Relaxed structures from a DFT study of interstitial B in Ga3AlP4 (P-43m)

They can include metastable forms and reference structures, such as a clean host or a free molecule. Learned potentials proposed many of the starting structures, and made any amorphous part.

A periodic cell (Al6BGa18P24, charge -3), relaxed in r2SCAN with forces of up to 0.17 eV/Å left:
49
Lattice="-5.4595 -5.4595 5.4595 -5.4595 5.4595 5.4595 -5.4595 0 -10.9189" pbc="T T T"
Ga -8.184 -0.114 -8.127
P -6.794 1.367 -6.877
P -9.59 -1.358 -6.737
Ga -8.202 -2.741 -5.478
Al -5.43 0.015 -5.515
Al -10.871 0.145 -5.469
Al -10.828 5.331 -5.483
Ga -8.01 2.815 -5.446
P -6.834 -1.339 -4.155
P -9.562 -4.103 -4.134
P -4.04 1.304 -4.143
P -9.469 1.474 -4.124
Ga -11.032 -2.678 -2.906
Ga -2.657 -0.195 -2.925
Ga -5.468 -2.692 -2.779
Ga -8.201 0.013 -2.786
Ga -10.882 2.756 -2.751
Ga -4.815 2.409 -2.165
P -9.633 -1.356 -1.459
P -6.837 -4.039 -1.413
P -14.864 -1.381 -1.405
P -4.074 -1.389 -1.415
P -6.793 1.284 -1.406
P -12.271 1.403 -1.403
P -9.504 4.148 -1.443
Ga -3.051 1.878 -0.459
Ga -8.119 2.74 -0.165
Ga -8.251 -2.712 -0.052
Al -5.479 -0.089 0.027
Al -10.963 0.004 -0.026
P -9.593 1.513 1.194
P -6.683 4.03 1.161
P -6.938 -1.354 1.367
P -12.091 -1.406 1.453
P -4.125 1.147 1.477
Ga -8.195 0.266 2.543
Ga -13.566 -0.004 2.627
Ga -5.343 2.77 2.664
Ga -6.304 -2.196 3.533
P -6.631 -4.508 3.882
P -6.752 1.475 4
P -9.328 -0.933 4.143
B -7.76 -1.645 5.029
Al -10.828 0.215 5.483
Ga -8.215 2.653 5.454
P -6.904 -1.147 6.681
P -6.81 4.064 6.805
P -9.658 1.588 6.941
Ga -8.254 0.146 8.098

A periodic cell (Al6BGa18P24, charge +1), relaxed in r2SCAN with forces of up to 0.20 eV/Å left:
49
Lattice="-5.4595 -5.4595 5.4595 -5.4595 5.4595 5.4595 -5.4595 0 -10.9189" pbc="T T T"
P -6.807 -1.329 -9.498
Ga -8.202 -0.026 -8.126
P -6.835 1.366 -6.824
Al -5.472 -0.005 -5.483
Ga -8.178 2.717 -5.457
Ga -8.183 -2.742 -5.444
P -9.523 -4.095 -4.076
P -12.264 -1.389 -4.109
P -6.864 -1.318 -4.108
P -4.101 1.319 -4.108
P -9.621 1.361 -4.148
Ga -8.287 -0.018 -2.754
Ga -10.911 -2.747 -2.723
Ga -5.511 -2.579 -2.686
Ga -13.533 -0.015 -2.69
Ga -2.721 0.009 -2.722
Ga -5.551 2.575 -2.736
Ga -10.911 2.723 -2.719
P -9.549 4.129 -1.402
P -9.556 -1.391 -1.334
P -14.951 -1.318 -1.336
P -4.118 -1.275 -1.322
P -6.934 1.308 -1.339
P -12.198 1.358 -1.29
Ga -8.194 -2.867 -0.091
Al -16.344 -0.007 0.04
Ga -8.138 2.867 -0.049
Al -10.81 0.007 0.115
Al -5.516 0.026 0.051
P -6.681 -1.667 1.251
P -6.78 4.183 1.342
P -12.246 -1.403 1.374
P -4.132 1.32 1.46
P -9.459 1.602 1.467
Ga -8.18 -0.879 2.749
Ga -13.613 -0.025 2.688
B -8.178 1.083 2.742
Ga -5.383 2.88 2.701
Ga -5.347 -2.884 2.756
P -12.223 1.324 4.018
P -6.894 1.604 4.012
P -6.797 -4.145 4.124
P -4.113 -1.4 4.106
P -9.68 -1.675 4.237
Al -10.844 0.026 5.428
Al -5.548 0.01 5.365
Ga -8.216 2.869 5.525
Ga -8.159 -2.873 5.571
P -9.425 1.312 6.814

A periodic cell (Al6BGa18P24, atomic moments summing to 0.4 μB), relaxed in r2SCAN with forces of up to 0.24 eV/Å left:
49
Lattice="-5.4595 -5.4595 5.4595 -5.4595 5.4595 5.4595 -5.4595 0 -10.9189" pbc="T T T"
P -6.814 -1.322 -9.543
P -6.842 1.381 -6.792
Ga -8.223 -2.699 -5.492
Al -5.478 -0.103 -5.543
Ga -8.079 2.8 -5.328
P -3.977 1.083 -4.212
P -9.631 -3.997 -4.114
P -6.853 -1.377 -4.108
P -9.526 1.368 -4.087
Ga -11.043 -2.701 -2.761
Ga -10.899 2.746 -2.776
Ga -5.472 -2.706 -2.725
Ga -8.305 -0.131 -2.733
Ga -2.642 -0.125 -2.718
Ga -5.478 1.92 -2.717
P -12.289 1.442 -1.408
P -9.516 4.088 -1.437
P -6.878 -3.994 -1.331
P -9.689 -1.388 -1.336
P -4.091 -1.378 -1.341
P -14.941 -1.325 -1.294
P -6.974 1.071 -1.231
Al -10.911 0.143 -0.028
Ga -8.129 2.783 -0.044
Ga -8.272 -2.677 0.052
Al -5.462 -0.105 0.097
P -4.1 1.383 1.341
P -9.522 1.466 1.341
P -6.717 4.072 1.349
P -6.884 -1.373 1.449
P -12.217 -1.076 1.468
B -10.939 -1.587 2.745
Ga -2.739 0.037 2.732
Ga -13.729 0.164 2.74
Ga -8.132 0.162 2.728
Ga -5.495 -2.713 2.784
Ga -5.36 2.76 2.77
P -9.643 -1.076 4.002
P -6.869 -4.091 4.095
P -4.125 -1.318 4.091
P -6.77 1.46 4.121
Ga -8.32 -2.661 5.334
Al -5.475 -5.422 5.464
Al -5.466 0.039 5.463
Al -10.951 0.14 5.498
Ga -8.177 2.758 5.498
P -6.916 -1.326 6.76
P -9.568 1.439 6.876
Ga -8.198 0.048 8.193

A periodic cell (Al6BGa18P24, atomic moments summing to 0.4 μB), relaxed in r2SCAN with forces of up to 0.22 eV/Å left:
49
Lattice="-5.4595 -5.4595 5.4595 -5.4595 5.4595 5.4595 -5.4595 0 -10.9189" pbc="T T T"
P -6.812 -1.311 -9.484
Ga -8.21 -0.017 -8.121
P -6.835 1.373 -6.82
Ga -8.186 -2.728 -5.45
Al -5.473 -0.007 -5.487
Ga -8.173 2.733 -5.453
P -9.519 -4.089 -4.08
P -6.879 -1.304 -4.111
P -4.102 1.307 -4.107
P -9.624 1.372 -4.147
Ga -8.296 -0.015 -2.754
Ga -10.911 -2.74 -2.724
Ga -5.506 -2.6 -2.718
Ga -13.526 -0.011 -2.692
Ga -2.722 -0.018 -2.721
Ga -5.547 2.561 -2.726
Ga -10.908 2.746 -2.719
P -9.541 4.146 -1.414
P -9.563 -1.39 -1.326
P -14.938 -1.304 -1.332
P -4.126 -1.295 -1.316
P -6.94 1.304 -1.339
P -12.193 1.369 -1.293
Ga -8.19 -2.882 -0.091
Al -16.341 -0.007 0.045
Ga -8.167 2.845 -0.041
Al -10.796 0.036 0.129
Al -5.53 0.014 0.061
P -6.69 -1.69 1.252
P -6.773 4.163 1.337
P -12.232 -1.399 1.375
P -4.139 1.318 1.463
P -9.454 1.609 1.468
Ga -5.352 -2.894 2.744
Ga -8.181 -0.84 2.746
Ga -13.603 -0.018 2.682
B -8.183 1.102 2.748
Ga -5.389 2.859 2.736
P -12.217 1.32 4.018
P -6.9 1.613 4.012
P -6.795 -4.156 4.122
P -4.125 -1.396 4.104
P -9.67 -1.7 4.231
Al -10.828 0.009 5.417
Al -5.562 0.039 5.35
Ga -8.188 2.848 5.522
Ga -8.164 -2.889 5.57
P -6.8 -1.387 6.8
P -9.422 1.307 6.813

A periodic cell (Al6BGa18P24, charge -2, atomic moments summing to 0.4 μB), relaxed in r2SCAN with forces of up to 0.24 eV/Å left:
49
Lattice="-5.4595 -5.4595 5.4595 -5.4595 5.4595 5.4595 -5.4595 0 -10.9189" pbc="T T T"
P -6.784 -1.351 -9.499
Ga -8.174 -0.015 -8.115
P -6.799 1.375 -6.788
P -9.562 -1.329 -6.695
Ga -8.204 2.727 -5.455
Al -5.45 -0.005 -5.439
Ga -8.182 -2.655 -5.316
Al -10.976 -0.038 -5.257
P -4.063 1.324 -4.091
P -9.558 -4.051 -3.999
P -6.791 -1.317 -3.989
P -9.525 1.388 -4.03
B -11.986 -1.06 -3.58
Ga -5.564 2.682 -2.861
Ga -2.674 -0.082 -2.771
Ga -10.966 -2.581 -2.699
Ga -10.877 2.755 -2.663
Ga -8.201 0.004 -2.641
Ga -13.367 0.066 -2.549
P -14.946 -1.32 -1.355
P -4.037 -1.38 -1.328
P -6.796 1.349 -1.341
P -9.499 4.114 -1.322
P -9.493 -1.393 -1.249
P -12.2 1.528 -1.152
Al -5.442 -0.04 0.035
Ga -8.136 2.718 0.018
Ga -8.111 -2.762 0.058
Al -16.307 -0.011 0.053
Al -10.852 0.029 0.067
P -12.326 -1.329 1.319
P -6.739 4.074 1.323
P -6.774 -1.39 1.432
P -4.087 1.298 1.383
P -9.478 1.374 1.433
Ga -5.392 2.768 2.738
Ga -5.365 -2.721 2.78
Ga -13.604 0.04 2.776
Ga -8.123 -0.027 2.822
Ga -10.88 2.723 2.78
P -9.677 -1.481 3.909
P -6.736 -4.223 4.018
P -6.716 1.389 4.128
P -12.173 1.329 4.172
Ga -8.372 -3.051 5.128
Al -10.695 -0.06 5.507
Ga -8.121 2.708 5.502
P -7.69 -1.086 5.915
P -9.43 1.359 6.935

A periodic cell (Al6BGa18P24, charge +2, atomic moments summing to 0.5 μB), relaxed in r2SCAN with forces of up to 0.12 eV/Å left:
49
Lattice="-5.4595 -5.4595 5.4595 -5.4595 5.4595 5.4595 -5.4595 0 -10.9189" pbc="T T T"
P -6.826 1.352 -6.838
Ga -8.153 2.804 -5.522
Ga -8.206 -2.723 -5.426
Al -5.478 0.041 -5.421
B -11.282 2.387 -5.094
P -9.694 1.505 -4.197
P -9.565 -4.082 -4.078
P -6.873 -1.32 -4.091
Ga -13.602 0.064 -2.768
Ga -10.93 -2.731 -2.723
Ga -5.514 -2.699 -2.716
Ga -8.224 -0.025 -2.67
Ga -2.734 0.04 -2.733
Ga -5.48 2.744 -2.713
Ga -10.912 2.781 -2.513
P -14.953 -1.289 -1.418
P -4.165 -1.282 -1.403
P -6.885 1.4 -1.366
P -6.847 -4.057 -1.339
P -9.61 -1.351 -1.341
P -12.29 1.373 -1.313
P -9.524 4.166 -1.296
Ga -8.217 -2.696 0.022
Al -5.519 0.036 0.005
Ga -8.2 2.747 0.044
Al -10.922 0.012 0.058
P -9.572 -4.058 1.387
P -12.298 -1.35 1.393
P -6.847 -1.322 1.397
P -4.097 1.35 1.36
P -9.563 1.402 1.42
P -6.835 4.112 1.389
Ga -5.507 -2.721 2.734
Ga -13.647 0.038 2.742
Ga -2.756 0 2.746
Ga -5.389 2.804 2.701
Ga -8.263 -0.029 2.765
P -6.841 -4.079 4.107
P -9.588 -1.365 4.148
P -4.076 -1.405 4.065
P -6.726 1.512 4.24
Al -5.45 -0.13 5.446
Ga -8.42 2.782 5.442
Ga -8.201 -2.731 5.471
Al -10.959 0.016 5.471
P -6.714 3.977 6.705
P -6.834 -1.378 6.833
P -9.601 1.372 6.842
Al -10.864 0.046 10.864

A periodic cell (Al6BGa18P24, charge +1), relaxed in r2SCAN with forces of up to 0.35 eV/Å left:
49
Lattice="-5.4595 -5.4595 5.4595 -5.4595 5.4595 5.4595 -5.4595 0 -10.9189" pbc="T T T"
P -6.908 1.281 -6.857
Ga -8.229 -2.807 -5.6
Ga -8.32 2.635 -5.449
Al -5.567 0.107 -5.336
P -9.606 -4.17 -4.161
P -6.934 -1.396 -4.161
P -9.867 1.32 -4.111
P -4.138 1.409 -4.022
B -11.351 2.3 -3.128
Ga -10.99 -2.797 -2.774
Ga -5.485 -2.684 -2.792
Ga -8.357 -0.027 -2.788
Ga -2.746 -0.041 -2.739
Ga -5.522 2.758 -2.713
Ga -10.198 3.437 -2.021
P -12.319 1.329 -1.654
P -6.78 -4.039 -1.403
P -9.628 -1.439 -1.407
P -4.136 -1.379 -1.418
P -6.909 1.315 -1.432
P -8.995 4.672 -0.774
Al -11.007 -0.022 -0.142
Ga -8.249 -2.772 -0.033
Al -5.533 -0.066 -0.045
Ga -8.094 2.606 0.125
P -12.349 -1.404 1.298
P -6.897 -1.425 1.331
P -4.123 1.237 1.334
P -9.665 1.319 1.297
P -6.773 4.018 1.43
Ga -13.537 0.121 2.622
Ga -5.535 -2.81 2.703
Ga -2.747 -0.176 2.678
Ga -8.289 -0.07 2.664
Ga -5.449 2.598 2.749
P -4.175 -1.443 4.042
P -6.923 1.276 4.023
P -6.852 -4.191 4.113
P -9.607 -1.404 4.101
P -4.142 3.996 4.078
Ga -8.261 -2.838 5.424
Al -10.981 -0.052 5.433
Al -5.594 -0.121 5.372
Ga -8.309 2.622 5.369
Al -5.519 5.29 5.469
P -6.911 -1.474 6.773
P -9.646 1.298 6.79
P -6.847 3.773 6.815
Ga -8.303 -0.123 8.105

A periodic cell (Al6BGa18P24, charge -1), relaxed in r2SCAN with forces of up to 0.21 eV/Å left:
49
Lattice="-5.4595 -5.4595 5.4595 -5.4595 5.4595 5.4595 -5.4595 0 -10.9189" pbc="T T T"
Ga -8.057 -0.011 -8.178
P -9.444 -1.28 -6.777
P -6.776 1.382 -6.779
Ga -8.223 -2.757 -5.358
Al -10.9 -0.027 -5.406
Al -5.446 -0.02 -5.413
Ga -8.216 2.725 -5.433
P -9.688 -4.16 -4.179
P -9.533 1.356 -4.058
P -6.788 -1.397 -4.033
P -12.28 -1.279 -3.953
Ga -10.857 -2.754 -2.737
Ga -8.141 0.014 -2.728
Ga -10.912 2.721 -2.712
Ga -13.682 -0.002 -2.584
Ga -2.688 0.816 -2.648
P -3.929 -1.593 -1.406
P -9.541 -1.311 -1.387
P -6.766 1.352 -1.367
P -6.875 -4.123 -1.306
P -12.297 1.396 -1.309
P -9.543 4.073 -1.322
Al -5.304 -0.055 -0.119
Ga -8.166 -2.625 -0.037
Al -10.952 -0.024 -0.002
Ga -8.192 2.642 0.021
P -9.662 -3.866 1.302
P -6.751 -1.302 1.319
P -3.962 1.259 1.306
P -12.368 -1.301 1.383
P -9.57 1.282 1.37
P -6.887 3.856 1.531
Ga -5.342 -2.546 2.737
Ga -13.768 0.084 2.72
Ga -5.351 2.524 2.687
Ga -11.005 -2.601 2.765
Ga -8.174 -0.014 2.766
Ga -10.91 2.631 2.767
B -7.705 4.38 3.22
P -6.8 1.295 4.144
P -4.14 4.004 4.082
P -9.628 -1.298 4.187
P -6.687 -3.637 4.269
Al -6.21 4.987 4.737
Ga -8.219 -2.543 5.608
Al -11.078 -0.059 5.622
Ga -8.255 2.525 5.6
P -6.856 3.999 6.811
P -9.659 1.266 6.974

A periodic cell (Al6BGa18P24, charge -1), relaxed in r2SCAN with forces of up to 0.11 eV/Å left:
49
Lattice="-5.4595 -5.4595 5.4595 -5.4595 5.4595 5.4595 -5.4595 0 -10.9189" pbc="T T T"
P -6.886 1.193 -6.819
Ga -8.104 2.785 -5.579
Ga -8.231 -2.685 -5.459
Al -5.425 -0.054 -5.453
Al -10.871 -0.01 -5.392
P -9.491 -4.214 -4.177
P -9.449 1.489 -4.22
P -6.811 -1.37 -4.065
P -4.027 1.277 -4.083
P -12.246 4.081 -4.125
P -12.161 -1.462 -4.027
Ga -13.548 -0.005 -2.762
Ga -7.959 0.275 -2.82
Ga -10.863 2.727 -2.755
Ga -10.856 -3.058 -2.659
Ga -2.678 -0.055 -2.719
P -9.938 -0.414 -1.952
B -9.566 -2.102 -1.388
P -12.319 1.47 -1.353
P -6.654 1.473 -1.352
P -9.486 4.096 -1.395
P -4.05 -1.389 -1.346
Ga -8.194 -2.837 -0.082
Al -5.416 -0.024 -0.003
Al -10.888 0.202 0.032
Ga -8.129 2.744 -0.016
P -12.142 -1.368 1.275
P -6.815 -1.418 1.298
P -4.046 1.337 1.337
P -9.465 1.419 1.412
P -6.753 4.076 1.359
Ga -5.455 -2.755 2.695
Ga -10.766 -2.704 2.682
Ga -13.542 -0.051 2.667
Ga -2.758 -0.086 2.707
Ga -8.093 -0.018 2.713
Ga -5.397 2.689 2.71
Ga -10.887 2.729 2.762
P -6.785 -4.127 4.073
P -9.433 -1.378 4.086
P -4.145 -1.374 4.087
P -12.189 1.281 4.078
P -6.761 1.347 4.103
Al -10.825 -0.043 5.447
Ga -8.145 2.7 5.448
Al -5.412 5.403 5.395
Ga -8.093 -2.739 5.478
P -9.498 1.349 6.811
P -9.493 -1.359 9.462

A periodic cell (Al6BGa18P24, charge -1), relaxed in r2SCAN with forces of up to 0.11 eV/Å left:
49
Lattice="-5.4595 -5.4595 5.4595 -5.4595 5.4595 5.4595 -5.4595 0 -10.9189" pbc="T T T"
Ga -8.141 0.002 -8.166
P -9.501 -1.359 -6.79
P -9.542 4.097 -6.758
P -6.822 1.317 -6.716
Al -5.437 -0.028 -5.396
Ga -8.238 2.676 -5.412
Ga -8.19 -2.639 -5.296
P -4.054 1.341 -4.076
P -12.242 4.1 -4.052
P -9.581 -4.039 -3.992
P -6.794 -1.325 -3.969
P -9.606 1.311 -4.011
B -12.199 -1.263 -3.314
Ga -2.684 -0.083 -2.774
Ga -5.505 2.708 -2.797
Ga -10.917 2.742 -2.652
Ga -10.958 -2.683 -2.563
Ga -8.2 -0.016 -2.63
Ga -13.472 0.062 -2.419
P -4.04 -1.38 -1.327
P -6.794 1.355 -1.345
P -9.522 4.109 -1.337
P -9.495 -1.394 -1.226
P -12.231 1.526 -1.125
Al -5.409 -0.005 0.027
Ga -8.162 2.714 -0.007
Ga -8.105 -2.746 0.071
Al -16.329 0 0.065
Al -10.887 0.008 0.076
P -4.016 1.371 1.34
P -6.776 4.095 1.285
P -12.33 -1.375 1.358
P -6.741 -1.37 1.417
P -9.513 1.381 1.407
Ga -5.343 -2.752 2.724
Ga -8.132 0.008 2.74
Ga -5.386 2.81 2.659
Ga -13.626 0.032 2.761
Ga -10.883 2.724 2.788
P -6.708 -4.236 3.979
P -9.608 -1.415 3.968
P -6.741 1.471 4.006
P -12.21 1.348 4.148
Ga -8.218 -2.956 5.136
Al -5.439 0.055 5.356
Al -10.779 -0.016 5.475
Ga -8.12 2.704 5.492
P -7.398 -1.011 5.939
P -9.414 1.312 6.903

A periodic cell (Al6BGa18P24, charge +2, atomic moments summing to 0.6 μB), relaxed in r2SCAN with forces of up to 0.15 eV/Å left:
49
Lattice="-5.4595 -5.4595 5.4595 -5.4595 5.4595 5.4595 -5.4595 0 -10.9189" pbc="T T T"
P -6.823 -1.334 -9.539
P -6.835 1.379 -6.814
Ga -8.214 -2.694 -5.485
Al -5.496 -0.071 -5.53
Al -10.926 -5.442 -5.438
Ga -8.167 2.707 -5.407
P -3.97 1.167 -4.219
P -9.591 -4.025 -4.113
P -6.85 -1.361 -4.1
P -9.566 1.363 -4.079
Ga -11.002 -2.714 -2.759
Ga -10.93 2.739 -2.754
Ga -5.467 -2.675 -2.726
Ga -8.295 -0.09 -2.748
Ga -2.652 -0.087 -2.702
Ga -5.474 1.905 -2.725
P -12.307 1.41 -1.385
P -9.542 4.095 -1.419
P -6.857 -3.984 -1.337
P -9.66 -1.377 -1.349
P -4.091 -1.359 -1.346
P -14.967 -1.337 -1.305
P -6.977 1.165 -1.23
Ga -8.23 -2.64 0.016
Al -10.879 0.143 -0.043
Ga -8.168 2.825 -0.008
Al -5.449 -0.071 0.081
P -9.539 1.476 1.343
P -6.863 -1.365 1.429
P -4.106 1.377 1.363
P -6.742 4.087 1.362
P -12.239 -1.157 1.462
B -10.933 -1.477 2.737
Ga -2.741 0.014 2.736
Ga -8.12 0.176 2.666
Ga -5.474 -2.719 2.763
Ga -13.743 0.177 2.805
Ga -5.394 2.747 2.766
P -9.626 -1.157 4.011
P -6.835 -4.097 4.089
P -4.121 -1.333 4.09
P -6.806 1.434 4.119
Ga -8.235 -2.753 5.415
Al -5.477 0.017 5.449
Al -10.981 0.145 5.516
Ga -8.184 2.764 5.492
P -6.893 -1.34 6.775
P -9.552 1.412 6.856
Ga -8.199 0.015 8.194

A periodic cell (Al12BGa36P48, charge +3), relaxed in r2SCAN:
97
Lattice="5.4595 10.9189 5.4595 5.4595 5.4595 -10.9189 -5.4595 10.9189 -5.4595" pbc="T T T"
Ga 0.069 13.659 -13.665
P 1.375 15.027 -12.278
Ga 2.744 8.172 -10.864
Al 0.015 10.929 -10.908
Ga 2.738 13.646 -10.913
Ga -2.695 13.682 -10.935
Al 0.008 16.384 -10.911
Ga 2.726 19.103 -10.928
P 4.102 9.566 -9.556
P 1.371 12.293 -9.553
P 4.102 15.032 -9.551
P 1.368 17.755 -9.553
P 4.086 20.487 -9.569
P -1.355 15.027 -9.548
Ga 8.08 16.509 -8.294
Ga 2.755 5.522 -8.21
Ga 5.44 8.15 -8.236
Ga -0.005 8.22 -8.163
Ga 2.732 10.932 -8.188
Ga -2.739 10.978 -8.176
Ga 5.449 13.631 -8.217
Ga 0.01 13.66 -8.193
Ga 2.725 16.388 -8.189
Ga 5.44 19.156 -8.164
Ga 2.765 21.831 -8.156
P 6.827 9.525 -6.865
P 4.109 6.834 -6.816
P 1.378 9.569 -6.821
P -1.349 12.292 -6.819
P 4.106 12.299 -6.818
P 1.369 15.028 -6.818
P 6.869 15.03 -6.832
P 4.108 17.746 -6.827
P 1.364 20.48 -6.815
P 6.857 20.452 -6.806
P 4.126 23.236 -6.849
Al 0.022 5.469 -5.452
Ga 2.734 8.202 -5.457
Al 0.013 10.922 -5.457
Al 5.462 10.895 -5.502
Ga -2.769 13.607 -5.484
Ga 2.729 13.658 -5.457
Al -0.035 16.354 -5.467
Ga 2.766 19.139 -5.473
Ga -2.736 8.198 -5.4
B -5.38 10.985 -5.38
Ga 8.134 13.575 -5.363
Al 5.466 16.408 -5.436
P -4.223 12.16 -4.229
P 9.745 15.195 -4.218
P 1.375 6.835 -4.096
P -1.351 9.564 -4.089
P 4.109 9.57 -4.098
P 1.371 12.293 -4.098
P -1.397 14.985 -4.1
P 4.112 15.02 -4.1
P 1.429 17.71 -4.13
P 6.811 17.763 -4.079
P 4.074 20.497 -4.065
P 6.801 12.256 -4.043
Ga -2.766 10.905 -2.773
Ga 0.113 19.023 -2.792
Ga 0.058 2.712 -2.725
Ga -2.699 5.446 -2.702
Ga 2.737 5.473 -2.735
Ga 0.013 8.183 -2.725
Ga 5.465 8.199 -2.735
Ga 2.739 10.93 -2.74
Ga -0.002 13.645 -2.74
Ga 5.457 13.68 -2.701
Ga 2.773 16.371 -2.7
P 1.372 4.103 -1.367
P -1.355 6.833 -1.359
P 4.104 6.84 -1.359
P 1.378 9.571 -1.366
P -1.397 12.291 -1.406
P 4.104 12.285 -1.359
P 1.358 15.029 -1.379
P 6.865 15.042 -1.398
P -1.354 17.768 -1.363
P 4.082 17.776 -1.341
P 1.254 20.653 -1.184
Al -0.002 5.457 -0.012
Ga 2.71 8.174 -0.011
Al -0.032 10.912 -0.042
Al 5.491 10.949 0.005
Ga 2.766 13.697 -0.031
Al 0.032 16.377 0.027
P 6.852 12.307 1.345
P 1.311 12.382 1.299
P 1.363 6.827 1.357
P 4.096 9.572 1.414
P 4.118 14.997 1.39
P 1.389 17.726 1.379
Ga 2.707 5.444 2.7
Al 4.177 9.679 4.151
P 4.277 12.175 4.271

A periodic cell (Al12BGa36P48, charge +1), relaxed in r2SCAN:
97
Lattice="5.4595 10.9189 5.4595 5.4595 5.4595 -10.9189 -5.4595 10.9189 -5.4595" pbc="T T T"
Ga 2.624 16.24 -13.665
P 4.068 23.322 -12.262
P 1.302 14.951 -12.249
P 3.951 17.45 -12.147
Ga 2.725 8.196 -10.918
Al 0.004 10.931 -10.927
Ga 2.729 13.616 -10.913
Al -0.01 16.375 -10.903
Ga 2.743 19.117 -10.929
Al 5.399 21.971 -10.884
Al 5.473 16.251 -10.828
P 4.1 9.551 -9.551
P 6.786 12.313 -9.56
P 1.391 17.733 -9.564
P 4.107 20.49 -9.581
P 1.357 12.282 -9.545
P -1.37 15.009 -9.546
P 4.065 14.956 -9.492
P 6.821 23.233 -9.53
Ga 2.72 5.475 -8.184
Ga 5.466 8.19 -8.186
Ga 2.74 10.924 -8.194
Ga -2.728 10.953 -8.179
Ga -0.001 13.651 -8.181
Ga 2.729 16.378 -8.168
Ga 0.042 19.088 -8.199
Ga 5.453 19.119 -8.198
Ga 2.718 21.85 -8.215
Ga 8.18 21.831 -8.196
Ga 5.412 24.556 -8.178
Ga 8.137 11.064 -8.127
Ga 5.438 13.633 -8.143
P 1.398 9.505 -6.875
P 4.107 6.82 -6.826
P 6.848 9.564 -6.843
P -1.34 12.289 -6.791
P 4.084 12.271 -6.788
P 1.342 15.024 -6.801
P 6.799 15.056 -6.844
P 4.084 17.773 -6.826
P 9.55 17.763 -6.826
P 1.348 20.514 -6.849
P 6.819 20.475 -6.83
P 4.069 23.189 -6.827
Ga 2.732 8.158 -5.461
Al -0.013 10.794 -5.54
Al 5.482 10.915 -5.455
Al 5.432 16.387 -5.469
Al 0.056 16.508 -5.495
Ga 2.751 19.197 -5.486
Ga -2.629 13.663 -5.356
Ga 2.712 13.659 -5.444
Ga 8.161 13.739 -5.44
P 1.495 12.003 -4.218
P 1.357 6.804 -4.091
P -1.374 9.52 -4.096
P 4.158 9.491 -4.122
P -4.07 12.287 -4.075
P 6.821 12.318 -4.108
P 4.065 15.031 -4.083
P 9.558 15.055 -4.079
P 6.818 17.732 -4.121
P 1.385 17.864 -4.124
P 4.109 20.516 -4.087
P -1.284 15.26 -4.002
Ga 2.786 16.537 -2.796
Ga 5.479 19.109 -2.772
Ga 0 2.742 -2.728
Ga 2.729 5.447 -2.72
Ga 0.001 8.165 -2.725
Ga 2.836 10.791 -2.708
Ga -0.008 12.77 -2.717
Ga 5.448 13.66 -2.735
B -0.002 14.724 -2.727
Ga -0.002 19.178 -2.731
P 1.285 15.274 -1.468
P -1.359 6.801 -1.367
P 4.092 6.847 -1.391
P 1.376 9.524 -1.359
P 4.065 12.302 -1.381
P 6.817 15.016 -1.371
P 4.132 17.785 -1.361
P 1.372 20.507 -1.356
P 1.413 4.077 -1.317
Ga 2.63 13.685 -0.099
Al 0.005 0.029 0.001
Al 0.007 5.441 0.002
Ga 2.74 8.18 0.012
Al 5.447 10.951 -0.004
Ga 8.186 13.655 -0.006
Al 5.452 16.368 -0.006
Ga 2.717 19.106 -0.01
P 1.336 12.303 1.328
P 4.05 15.008 1.323
P 4.079 9.588 1.35
P 6.821 12.303 1.362
Ga 2.722 10.957 2.713

A periodic cell (Al12BGa36P48, atomic moments summing to 0.4 μB), relaxed in r2SCAN:
97
Lattice="5.4595 10.9189 5.4595 5.4595 5.4595 -10.9189 -5.4595 10.9189 -5.4595" pbc="T T T"
Ga 2.628 16.22 -13.66
P 4.064 23.276 -12.273
P 1.296 14.937 -12.246
P 3.962 17.422 -12.164
Ga 2.769 19.094 -10.951
Ga 2.727 13.608 -10.907
Al -0.008 16.362 -10.897
Al 5.425 21.928 -10.901
Al 5.468 16.238 -10.831
P 4.104 9.536 -9.556
P 6.767 12.319 -9.56
P 1.397 17.721 -9.57
P 4.113 20.47 -9.586
P 1.358 12.262 -9.543
P -1.371 14.994 -9.541
P 4.058 14.953 -9.486
P 6.808 23.228 -9.529
Ga 5.472 8.174 -8.186
Ga -2.73 10.94 -8.177
Ga 2.753 10.913 -8.191
Ga 8.124 11.025 -8.168
Ga -0.001 13.631 -8.175
Ga 2.715 16.361 -8.159
Ga 0.049 19.075 -8.204
Ga 5.454 19.099 -8.202
Ga 2.723 21.823 -8.221
Ga 5.411 24.544 -8.176
Ga 5.43 13.629 -8.14
P 1.405 9.495 -6.88
P 4.107 6.804 -6.825
P 6.851 9.544 -6.84
P -1.345 12.273 -6.783
P 4.086 12.262 -6.78
P 1.34 14.999 -6.792
P 6.805 15.041 -6.842
P 4.083 17.755 -6.825
P 1.353 20.496 -6.845
P 6.818 20.464 -6.837
P 4.067 23.172 -6.829
Ga 2.738 8.149 -5.46
Al -0.011 10.773 -5.538
Al 5.487 10.896 -5.46
Ga 8.173 13.703 -5.456
Al 5.43 16.365 -5.471
Al 0.031 16.458 -5.477
Ga 8.183 19.103 -5.464
Ga 2.737 19.161 -5.475
Al 5.461 21.832 -5.469
Ga 2.694 13.634 -5.416
Ga -2.613 13.674 -5.332
P 1.487 11.966 -4.21
P 1.365 6.79 -4.089
P -1.377 9.498 -4.098
P 4.164 9.48 -4.122
P -4.066 12.268 -4.077
P 6.825 12.298 -4.11
P 4.067 15.015 -4.084
P 9.553 15.036 -4.085
P 6.817 17.717 -4.125
P 1.387 17.818 -4.114
P 4.102 20.498 -4.091
P -1.299 15.257 -3.995
Ga 2.795 16.497 -2.756
Ga 5.486 19.103 -2.774
Ga -0.001 2.739 -2.73
Ga 2.735 5.439 -2.708
Ga 0.004 8.152 -2.723
Ga 2.833 10.771 -2.711
Ga -0.004 12.819 -2.724
Ga 5.446 13.64 -2.739
B -0.004 14.753 -2.72
Ga 8.18 16.379 -2.726
Ga -0.006 19.141 -2.735
P 1.3 15.273 -1.466
P -1.364 6.792 -1.367
P 4.109 6.838 -1.392
P 1.379 9.506 -1.352
P 4.062 12.284 -1.382
P 6.814 15.001 -1.373
P 4.149 17.789 -1.362
P 1.367 20.488 -1.363
P 1.414 4.065 -1.312
Ga 2.616 13.695 -0.123
Al 0.007 0.013 0.001
Al 0.008 5.437 0.001
Ga 2.744 8.159 0.012
Al 5.445 10.935 -0.008
Ga 8.186 13.642 -0.006
Al 5.454 16.364 -0.008
Ga 2.713 19.089 -0.013
P 1.341 12.29 1.319
P 4.048 15 1.316
P 4.082 9.571 1.35
P 6.818 12.292 1.36
Ga 2.722 10.943 2.709
Ga 2.718 16.368 2.714
P 4.093 12.291 4.09
